compound	space group	theory	computed widest gap near the Fermi level [eV]	computed gap between filled and empty levels [eV]
monoclinic CaGa4O7	C2/c	LC-ωPBE	10.03	10.03